Simulation summary

We ran HSE06 hybrid DFT on a substitutional mercury impurity at the gallium site (Hg_Ga) in cubic GaZnCoRh (F-43m) (sublattice concentration 1/8) and found that its DOS near EF (about ±0.4 eV) is 0.322 states/eV per atom.
We ran WC on orthorhombic SnZr2 (Pnma) and found that its DOS near EF (about ±0.4 eV) is 0.898 states/eV per atom.
We ran MS0 on a neutral iron-on-calcium antisite defect (Fe_Ca) in hexagonal FeCa6N5 (P6_3/mcm) (24-atom host supercell) and found that its spin polarization around the Fermi energy is 88.98 %, its net spin magnetic moment per cell is 10 μ_B and its highest spin moment of any atom is 3.257 μ_B.
When a neutral zinc vacancy (V_Zn) in hexagonal AlZnMg6 (P-6m2) (48-atom cell, chemical potentials of the pure elements) is calculated with r2SCAN meta-GGA, the E_form is 0.98 eV.
We ran r2SCAN meta-GGA on orthorhombic InPt6Pd2 (Imm2) and found that its isotropic aggregate VS is 1.908 km/s and its Debye temperature from elastic constants is 256.6 K.
When a (11-20) film of BaMoF6 (about 11 Å thick (on the ordered crystal's own axes)) is calculated with HSE06 hybrid DFT, the magnetic moment is 0.25 μB per atom.
When a (110)-cut slab of Al3Rh2Ti (slab thickness of about 8 Å, indexed in the ordered cell, Al atoms nearest the surface replaced with Co) is calculated with r2SCAN meta-GGA (remark: doubtful), the DOS near EF (about ±0.2 eV) is 0.755 states/eV per atom, the spin polarization around the Fermi energy is -32.34 % and the highest spin moment of any atom is 2.237 μ_B.
When the (100) facet of tetragonal NbNaK2Se4 (I-42m) (12.0 Å thick layer) is calculated with HSE06 hybrid DFT, the γ_surf is 0.17 J/m^2.
We ran PET-OMat-S (machine-learned potential) on a substitutional indium impurity at the magnesium site (In_Mg) (10-fold site) in orthorhombic Zn2Mg5Sr (Immm) (sublattice concentration 1/15) and found that its substitution energy is -0.37 eV.
When a substitutional bismuth impurity at the iron site (Bi_Fe) in tetragonal FeCs3Br5 (I4/mcm) (sublattice concentration 1/4) is calculated with HSE06 hybrid DFT, the computed gap between the highest occupied and lowest unoccupied levels is 1.730 eV, the net spin magnetic moment per cell is 13 μ_B and the highest spin moment of any atom is 3.628 μ_B.
When orthorhombic Ga5AgCa2 (Cmcm) is calculated with PET-MAD-S 1.6 (machine-learned potential), the wavenumber of the lowest-lying optical phonon at the Brillouin zone centre (negative if imaginary) is 47.65 cm⁻¹.
When a neutral selenium vacancy (V_Se) in tetragonal SnPd5Se (P4/mmm) (28-atom cell, chemical potentials of the pure elements) is calculated with mBEEF (remark: doubtful: it includes the strain energy of another functional's geometry), the E_form is 1.47 eV.
When Ni substituting for Pt in YPt2Cu (P4/mmm) (1 in 16) is calculated with SevenNet-l3i5 (machine-learned potential), the substitution energy is 1.22 eV.
We ran HSE06 hybrid DFT on the (100) facet of tetragonal SnHfSc (P4/nmm) (12.5 Å thick layer) and found that its workfunction is 3.82 eV.
We ran DFT (PBEsol) on a neutral gallium vacancy (V_Ga) (site 5 of 7) in monoclinic Ga7P2As5 (Cm) (28-atom cell, chemical potentials of the pure elements) and found that its E_form is 3.18 eV.
We ran r2SCAN meta-GGA on monoclinic Nb6AlMg2C3 (Cm) and found that its density ρ is 5.995 g/cm3, its mean nearest-neighbor separation is 2.381 angstrom, its unit-cell edge length a is 5.417 angstrom, its cell parameter along the b axis is 9.379 angstrom, its cell parameter along the c axis is 7.515 angstrom and its β angle of the conventional unit cell is 103.9 deg.